Calculated properties

r2SCAN meta-GGA run on an O vacancy with added N near the interface of amorphous Al2O3 on amorphous In3GaZn2O8, 6.7 Å into the amorphous In3GaZn2O8 from interface 2 (remark: one site in one model; one charge is only metastable; the glass itself may hold the carrier; includes a wider rearrangement of the stack; an unsure charge correction; its depth differs with its charge; the same calculation in HSE06 missed its lab check) finished: transition level above valence band of amorphous In3GaZn2O8 (+5/+4) = -0.03 eV
r2SCAN meta-GGA run on orthorhombic HfO2 (Pca21, No. 29), pair made of Si replacing Hf and Ta replacing Hf, charge +1, C1 symmetry, local vibrational mode: the 3rd highest of 3 (remark: its lab check passed, but had no case like this; the structure may be metastable in r2SCAN; may lie within the host's longitudinal optical band) finished: isotope shift of the harmonic wavenumber (³⁰Si in place of ²⁸Si at the defect's Si) = -8.2 cm-1
r2SCAN meta-GGA run on monoclinic O2Zr (P21/c, No. 14), Se replacing O, on O bonded to 4 Zr at 2.21 Å on average, magnetization 0 μB per cell at charge +6 and 1 μB per cell at charge +5, not the lowest-energy form at charge +6 (remark: it has rearranged away from the named sites; one charge is never the lowest (negative U); an unsure charge correction; one vibration describes it poorly; such values missed their lab check) finished: effective phonon energy (charge +6, along the +6/+5 configuration coordinate) = 22 meV, Huang Rhys factor (charge +5, from the geometry of charge +6) = 140, effective phonon energy (charge +5, along the +6/+5 configuration coordinate) = 19 meV
r2SCAN meta-GGA run on amorphous In2O3, O atom (bonded to 4 In; 3.12 Å from the defect) at an O vacancy (charge 0; the missing O was bonded to 4 In; nearest metals In at 2.0 Å, In at 2.1 Å, In at 2.3 Å, In at 2.8 Å and In at 3.4 Å) (remark: such values missed their lab check; a learned potential made the glass; the structure isn't a minimum in HSE06; it may ionize in a larger cell) finished: quadrupole coupling C_Q of ¹⁷O = -2.04 MHz, field-gradient asymmetry η = 0.39
r2SCAN meta-GGA run on cubic AsGa (F-43m, No. 216), substitutional Cu on the Ga site at a perfect screw dislocation, Burgers vector 1/2⟨110⟩, line along ⟨110⟩, core structure: glide set, reconstructed with a double period, one defect per 16.0 Å of line finished: distance from Cu to its nearest atom (at the core, charge 0) = 2.27 Å, Löwdin charge of Cu (at the core, charge 0) = 0.68 e, distance of its best site from the core's centre (charge 0) = 1.5 Å, excess Voronoi volume of its best site in the clean core (charge 0) = 5.3 %
harmonic transition-state theory on r²SCAN+rVV10//rev-vdW-DF2 run on reaction Ni(CH2CHCH2)(Cp)* → Ni(cyclo[CCHCHCHCH])(CH2CHCH2)* + H* on Ni/Si-terminated NiSi(111) precovered with 7.8 Ni per nm², surface cell area 1.16 nm² (remark: the same calculation in rev-vdW-DF2 missed its lab check on clean surfaces' barriers; may be too fast, as any rise to the separated fragments isn't counted) finished: log10 of the reaction probability per collision from the gas (300 °C) = 0.0
r2SCAN meta-GGA run on non-crystalline In–Ga–Zn oxide with [In]:[Ga]:[Zn] = 1:4:1, Ga atom (bonded to 5 O; 2.99 Å from the defect) at an O vacancy holding one H (charge -1; as H on metal; the missing O was bonded to 3 Ga and 1 Zn; nearest metals Ga at 1.5 Å, Ga at 1.8 Å, Zn at 2.2 Å, Ga at 2.4 Å and Zn at 3.4 Å) (remark: such values missed their lab check; a learned potential made the glass; it may ionize in a larger cell; metals trap two of the electrons, and in HSE06 such forms are almost never as stable as charge +1) finished: quadrupole coupling C_Q of ⁷¹Ga = 13.9 MHz, field-gradient asymmetry η = 0.70
rev-vdW-DF2 run on adsorbed N2H4 on chd-precovered (1.3 nm⁻²) Ru(0001), 1.59 nm² cell, chd: 1,3-cyclohexadiene (remark: this method missed its lab check on clean surfaces; the search may have missed a lower arrangement of the layer; the clean surface's cell may differ in width) finished: change in adsorption energy from the clean surface (positive if weaker) = 0.37 eV
r²SCAN+rVV10//rev-vdW-DF2 run on Ni(CH3N(CH3)CH2C(CH3)O)(dmap) adsorbed on Al/Ni-terminated NiAl(110) precovered with 4.9 Al(CH3) per nm², 1.64 nm² cell, dmap: 1-dimethylamino-2-propoxide (remark: the same calculation in rev-vdW-DF2 missed its lab check on clean surfaces; close to its periodic image, so may depend on the cell's size) finished: formation energy (against Ni(s), CH4(g), H2O(g), NH3(g) and H2(g)) = 10.14 eV, change in adsorption energy from the clean surface (positive if weaker) = 1.78 eV
LDA + Kubo-Greenwood on PBEsol geometries run on a-Ir65Ti35, melt-and-quench structure, atoms held fixed (remark: the same calculation in r2SCAN missed its lab check on glasses; a learned potential made the glass) finished: residual resistivity = 159 μΩ cm
TASK run on Ti on Ga's site near the interface of amorphous Al2O3 on β-Ga2O3(-201), at a depth of 2.3 Å inside the β-Ga2O3, measured from interface 1 (remark: one site in one model) finished: transition level above valence band of β-Ga2O3 (+1/0) = 3.30 eV
DLPNO-CCSD(T)/CBS//B3LYP-D4 plus ωB97M-V/SMD solvation run on the aqueous cleavage of the Si-Si bond of SiF3-SiH2OH (a cluster model of silicon) by HF2⁻, 3 further explicit waters, etchant at 1 mol/L, associative path (remark: this method missed its lab check) finished: Gibbs energy of the third intermediate relative to the separated reactants (with the bond broken and a new group on the center, 25 °C) = 19.5 kJ/mol, Gibbs energy of the fourth transition state relative to the separated reactants (Si-O forms, 25 °C) = 31.4 kJ/mol, Gibbs energy of the fourth intermediate relative to the separated reactants (with the bond broken and a new group on the center, 25 °C) = 11.2 kJ/mol, Gibbs energy of the fifth transition state relative to the separated reactants (3 H transfers, 25 °C) = 33.3 kJ/mol, Gibbs energy of the product complex relative to the separated reactants (25 °C) = -174.9 kJ/mol
ωB97X-D3(BJ) run on transition structure for formation of MoH(CH2CHCH2)3 and AlH2(CH2CHCH2) via gas-phase ligand exchange of Mo(CH2CHCH2)4 with AlH3, step 1 of the 2-step singlet mechanism finished: Mo-C distance (bond that the reaction breaks) = 2.34 Å, Mo-C Mayer bond order (bond that the reaction breaks) = 1.14, Al-H distance (bond that the reaction breaks) = 1.60 Å, Al-H Mayer bond order (bond that the reaction breaks) = 0.88, Mo-H distance (bond that the reaction forms) = 3.98 Å, Mo-H Mayer bond order (bond that the reaction forms) = 0.00
r2SCAN meta-GGA run on amorphous In-Ga-Zn oxide (In:Ga:Zn = 1:2:1), In atom (bonded to 5 O and 1 H; to 5 O without the defect; 1.87 Å from the defect) at an O vacancy holding one H (charge +1; as H on metal; the missing O was bonded to 1 In and 2 Zn; nearest metals Zn at 1.9 Å, In at 1.9 Å, Zn at 1.9 Å, Ga at 3.5 Å and Ga at 3.7 Å) (remark: not checked against measurements; a learned potential made the glass; includes a lasting rearrangement of the glass; without the cell's charged background, about 0.2 eV higher per unit of positive charge; with the core hole its sign may differ) finished: initial-state In 1s binding-energy shift (relative to its element's mean in the defect-free film) = 0.36 eV, initial-state In 1s binding-energy shift (relative to the same atom without the defect) = 0.06 eV
r2SCAN meta-GGA run on non-crystalline In–Ga–Zn oxide with [In]:[Ga]:[Zn] = 2:1:3, In atom (bonded to 4 O; to 5 O without the defect; 2.75 Å from the defect) at an O vacancy (charge 0; the missing O was bonded to 2 In, 1 Ga and 1 Zn; nearest metals In at 1.7 Å, Zn at 1.9 Å, Ga at 2.1 Å, In at 2.7 Å and Zn at 3.7 Å) (remark: such values missed their lab check, which had only other elements; a learned potential made the glass) finished: quadrupole coupling C_Q of ¹¹⁵In = -171 MHz, field-gradient asymmetry η = 0.64
r2SCAN meta-GGA run on non-crystalline In–Ga–Zn oxide with [In]:[Ga]:[Zn] = 3:2:1, Ga atom (bonded to 5 O; 3.15 Å from the defect) at interstitial H (charge +1; as a hydroxyl; nearest metals Ga at 2.4 Å, In at 2.6 Å, Ga at 2.7 Å, Ga at 3.1 Å and Ga at 3.2 Å) (remark: not checked against measurements; a learned potential made the glass; includes a lasting rearrangement of the glass; without the cell's charged background, about 0.2 eV higher per unit of positive charge; with the core hole its sign may differ) finished: initial-state Ga 1s binding-energy shift (relative to its element's mean in the defect-free film) = 0.39 eV, initial-state Ga 1s binding-energy shift (relative to the same atom without the defect) = 0.12 eV
LAK ΔSCF on r²SCAN geometries run on non-crystalline In–Ga–Zn oxide with [In]:[Ga]:[Zn] = 2:1:1, metal with a share of the trapped electrons at an O vacancy (charge 0) (remark: not checked against measurements; a learned potential made the glass; some sites may ionize in a larger cell; some sites include a lasting rearrangement of the glass) finished: core-level In 3d binding-energy shift (relative to its element's mean in the defect-free film, mean over 35 sites where that is In) = -0.30 eV, core-level In 3d binding-energy shift (relative to its element's mean in the defect-free film, lowest of 35 sites where that is In) = -0.93 eV, core-level In 3d binding-energy shift (relative to its element's mean in the defect-free film, highest of 35 sites where that is In) = 0.16 eV, scatter (1σ) of the core-level In 3d binding-energy shift (over 35 sites where that is In) = 0.27 eV, core-level In 3d binding-energy shift (relative to its element's mean in the defect-free film, mean over the 20 sites where it's bonded to 4 O) = -0.24 eV
r²SCAN+rVV10 run on Si(110) slab with H atoms on the remaining surface sites, band of the wag of BH2 bonded to Si (one mode per cell) at the reacting site after the step BH3(g) → BH2* + H* (at two bonded surface atoms (bare Si and bare Si)), cell area 1.3 nm² (remark: not checked against measurements; the product may have lower forms) finished: infrared intensity (per cell, field normal to the surface) = 1.7 km/mol
HSE06 hybrid DFT run on monoclinic Ga2O3, Be replacing Ga, charge +1, spin 1, on the Ga site with 4 O at a mean 1.84 Å, about C1 symmetry, nucleus: Be with 4 O at 1.59 to 1.79 Å, part of the defect, 1.79 Å from the atom with the most spin (remark: a lower, rearranged state exists) finished: net p spin on the atom (in its PAW sphere) = -0.013 electrons
LAK on r²SCAN geometries run on amorphous indium-gallium oxide (1:2 In:Ga), In atom (bonded to 6 O at 2.10 to 2.47 Å), quenched sample no. 5, free of defects (remark: such values missed their lab check, which had only other elements; a learned potential made the glass) finished: quadrupole coupling C_Q of ¹¹⁵In = -226 MHz
DD-PBE0 on HSE06 geometries run on Ge, pair made of a substitutional P dopant and a monovacancy, at the measured lattice, charge 0, spin 1/2, about Cs symmetry, nucleus: P with 3 Ge at 2.38 Å, part of the defect, 3.75 Å from the atom with the most spin (remark: probably depends on the cell's size; sensitive to the k-mesh; rough, as it's sensitive to the k-mesh; the isotropic part lacks core polarization) finished: isotropic ³¹P hyperfine coupling a = 1.26 MHz, axial ³¹P hyperfine coupling b (A∥ = a + 2b) = 0.03 MHz
CCSD(T)//ωB97X-D3(BJ) run on gas-phase dissociative ionization e⁻ + LaCl2(OtBu) → LaCl(OtBu) + Cl⁺ + 2 e⁻ (remark: not checked against measurements) finished: thermochemical threshold energy at 0 K = 18.16 eV
DFT (PBEsol) run on single B adatom on the Mo(100) surface (remark: not checked against measurements) finished: adsorption energy from the free atom (negative if bound) = -8.119 eV
transition-state theory on PBEsol with r²SCAN+rVV10's prefactor run on a single Fe adatom at a close-packed step of Ag(100) (remark: the same calculation in r2SCAN+rVV10 missed its lab check on barriers; the adatom is metastable, as it's lower once it enters or rearranges the surface) finished: rate per path of hopping along the step's foot (25 °C) = 61000 s⁻¹, rate per path of hopping along the step's foot (100 °C) = 2.2e+06 s⁻¹, rate per path of hopping along the step's foot (250 °C) = 1.3e+08 s⁻¹, rate per path of hopping along the step's foot (400 °C) = 1.2e+09 s⁻¹